Calculated properties

r2SCAN run on ZrPt₇Si₂ (No. 139) finished: E_f = -0.94 eV/atom